Simulation summary

At the rev-vdW-DF2//r2SCAN+rVV10 level, the reaction O-SiMe(NMe2)2* + H2O → O-SiMe(NMe2)(OH)* + HNMe2 (co-reactant's ligand exchange; following O-H* + SiMe(NMe2)3 → O-SiMe(NMe2)2* + HNMe2; the grafted Si is bonded to one O of the surface) on (101) face of α-cristobalite (SiO2) bearing 4.9 single silanols (≡Si–OH) per square nanometre (in-plane supercell area of 1.63 nm²) (remark: not checked against measurements) shows a ΔE_ads of the pre-reaction complex (negative when bound) of -0.70 eV, a reaction energy from separated reactants to separated products of -0.11 eV and a ΔE from infinitely separated reactants to infinitely separated products for the best of the sites tested of -0.53 eV.
At the rev-vdW-DF2//r2SCAN+rVV10 level, the etch step NF3(g) → 2 F (each on 2 Ni) + NF (on 4 Ni) (NF3 breaking its N-F bond) on clean Ni(100) (surface area of 0.96 nm² per cell) (remark: not checked against measurements) shows a ΔE_ads before reaction (negative if bound) of -0.47 eV and a reaction energy relative to the separated reactants of -6.13 eV.
At the HSE06-D3(BJ)//r2SCAN+rVV10 level, the ligand transfer F* + AlCl3 → Cl* + AlFCl2, which hands Cl to a top Mg atom (originally bonded to 5 F) on MgF2(110) (1.58 nm² cell) (remark: not checked against measurements) shows a ΔE_ads before reaction (negative if bound) of -2.45 eV.
According to rev-vdW-DF2//r2SCAN+rVV10, the reaction SiH4(g) → SiH3* + H* (dissociative adsorption) at the two atoms of one dimer (bare Si and bare Si) on 3C-SiC(001)-2×1 with H on all other surface sites (A = 1.52 nm² per surface cell) (remark: not checked against measurements) has an adsorption energy of the reactant before it reacts (negative values mean binding) of -0.44 eV and a reaction energy from separated reactants to product of -2.78 eV.
According to rev-vdW-DF2//r2SCAN+rVV10, the reaction H2Se(g) → SeH* + H* (dissociative adsorption) at neighbouring atoms of two dimers in one row (bare Si and bare Si) on otherwise H-covered Si(001)-2×1 (2.36 nm² cell) (remark: not checked against measurements) has an adsorption energy of the reactant before it reacts (negative values mean binding) of -0.83 eV and a reaction energy from separated reactants to product of -2.92 eV.
According to rev-vdW-DF2//r2SCAN+rVV10, the reaction H(g) + SiH3* → SiH2* + H2(g) (abstraction by a radical) at a surface C atom on diamond (111) face with all other surface sites capped by H atoms (neighbouring C capped by H, 0.88 nm² simulation cell) (remark: not checked against measurements) has an adsorption energy of the reactant before it reacts (negative values mean binding) of -0.13 eV, a reaction energy from separated reactants to separated products of -0.91 eV, an energy of the adsorbed products relative to the separated reactants, before desorption of -0.96 eV and a product desorption energy of 0.05 eV.
At the rev-vdW-DF2//r2SCAN+rVV10 level, the reaction N2H4(g) + C2H5* → N2H3* + C2H6(g) (exchange with a surface group; the molecule's H atom bonds to the surface group's C atom, and the rest of the molecule stays on the surface) at a surface Ga atom on otherwise clean GaN(10-10) surface (neighbouring N capped by H, 1.32 nm² simulation cell) (remark: not checked against measurements) shows an adsorption energy of the reactant before it reacts (negative values mean binding) of -1.99 eV, a reaction energy from separated reactants to separated products of -0.56 eV, an energy of the adsorbed products relative to the separated reactants, before desorption of -0.88 eV and a product desorption energy of 0.31 eV.
At the rev-vdW-DF2//r2SCAN+rVV10 level, the reaction SiHCl3(g) + H* → SiHCl2* + HCl(g) (exchange with a surface group; the molecule's Si atom gives one of its own H atoms to the leaving group, and takes the surface's) at a surface Sn atom next to Ge on Ge(001)-2x1:H (A = 2.56 nm² per surface cell) (remark: not checked against measurements) shows an adsorption energy of the reactant before it reacts (negative values mean binding) of -0.29 eV, a reaction energy from separated reactants to separated products of 0.32 eV, an energy of the adsorbed products relative to the separated reactants, before desorption of 0.20 eV and a product desorption energy of 0.12 eV.
According to r2SCAN+rVV10, the reaction N-H* + Al(iBu)3 → N-Al(iBu)2* + isobutane (first ligand exchange) on β-phase Si3N4(0001) at coverages of 6.0 NH2 nm⁻² and 6.0 NH nm⁻² (in-plane supercell area of 1.50 nm²) (remark: not checked against measurements) has a ΔE_ads of the pre-reaction complex (negative when bound) of -1.82 eV, a reaction energy from separated reactants to separated products of -1.53 eV, a ΔE from infinitely separated reactants to infinitely separated products for the best of the sites tested of -1.88 eV, a reaction energy ΔE_r before product desorption, referenced to the separated reactants of -1.88 eV and a gaseous product desorption energy of 0.35 eV.
At the HSE06-D3(BJ)//r2SCAN+rVV10 with a ωB97M-V cluster correction level, the etch step (*Ge)2(*GeH)Ge(OH) + HBr(g) → (*Ge)2GeBr(OH) + *GeH2 (HBr breaking the Ge-Ge dimer bond) on germanium (100)-(2×1) surface whose dimers each carry one OH and one H, with OH always on the same side of the row (reactive Ge, pre-reaction bond lengths O 1.80, Ge 2.44, Ge 2.45, Ge 2.51 Å, 2.51 Å bond broken, 1.28 nm² supercell) (remark: not checked against measurements; a proton is already shared or passed in the adsorbed state) shows a ΔE_ads prior to reaction (< 0 when bound) of -0.90 eV.
At the RPBE//r2SCAN+rVV10 level, the reaction PH3(g) + Cl* → PH2* + HCl(g) (exchange with a surface group; the molecule's H atom bonds to the surface group's Cl atom, and the rest of the molecule stays on the surface) at a surface Ga atom on otherwise clean GaSb(110) surface (neighbouring Sb capped by H, 1.58 nm² simulation cell) (remark: not checked against measurements) shows an adsorption energy of the reactant before it reacts (negative values mean binding) of -0.31 eV, a reaction energy from separated reactants to separated products of 0.75 eV, an energy of the adsorbed products relative to the separated reactants, before desorption of 0.72 eV and a product desorption energy of 0.03 eV.
At the RPBE//r2SCAN+rVV10 level, the etch step CHF3(g) → CHF2 (on 3 W) + F (on 3 W) (CHF3 breaking its C-F bond) on bare WC(0001) with W as the outermost layer (surface area of 0.88 nm² per cell) (remark: not checked against measurements) shows a ΔE_ads before reaction (negative if bound) of 0.23 eV and a reaction energy relative to the separated reactants of -0.60 eV.
At the ωB97M-V//r2SCAN+rVV10 level, the reaction O-H* + InMe2(dmp) → O-InMe(dmp)* + CH4 (first ligand exchange; dmp = 3-dimethylaminopropyl) on hydroxylated wurtzite ZnO(0001) with 5.6×10¹⁴ cm⁻² bridging OH groups (A = 1.08 nm² per surface cell) (remark: not checked against measurements; the polar slab has an unscreened field) shows an adsorption energy of the reactant before it reacts (negative values mean binding) of -0.99 eV, a reaction energy from separated reactants to separated products of -1.61 eV, an E_rxn at the most stable site found (separated products vs. separated reactants) of -1.77 eV, an energy of the adsorbed products relative to the separated reactants, before desorption of -1.90 eV and a product desorption energy of 0.28 eV.
At the HSE06-D3(BJ)//r2SCAN+rVV10 level, the reaction O-H* + Ta(NtBu)(NEt2)3 → O-Ta(NtBu)(NEt2)2* + HNEt2 (first ligand exchange) on hydroxylated m-ZrO2(-111), OH_br density = 4.5 nm⁻² (br = bridging) (A = 1.33 nm² per surface cell) (remark: not checked against measurements) shows an adsorption energy of the reactant before it reacts (negative values mean binding) of -1.83 eV, a reaction energy from separated reactants to separated products of -2.64 eV, an E_rxn at the most stable site found (separated products vs. separated reactants) of -3.06 eV, an energy of the adsorbed products relative to the separated reactants, before desorption of -2.91 eV and a product desorption energy of 0.27 eV.
According to rev-vdW-DF2//r2SCAN+rVV10, the reaction InMe3 → InMe2* + Me* (dissociative adsorption) on uncovered InP(110) surface (A = 1.47 nm² per surface cell) (remark: not checked against measurements) has an adsorption energy of the reactant before it reacts (negative values mean binding) of -1.12 eV, a reaction energy from separated reactants to product of -1.31 eV and a product energy referenced to the separated reactants, at the energetically preferred site found of -1.44 eV.
At the rev-vdW-DF2//r2SCAN+rVV10 level, the etch step *Al + *NH2 + HBr(g) → *Al-Br + NH3(g) (HBr turning NH2 into NH3; once the site has reacted with 2 HBr) on unpassivated AlN(10-10) surface (simulation cell of 0.93 nm²) (remark: not checked against measurements) shows a ΔE_ads prior to reaction (< 0 when bound) of -0.87 eV and a reaction energy from separated reactants to separated products of 0.70 eV.